[SOGGA] rhombohedral Sn2Cd3S3Se2 in R3m, rhombohedral (remark: doubtful: it includes the strain energy of another functional's geometry): energy of formation = -0.35 eV/atom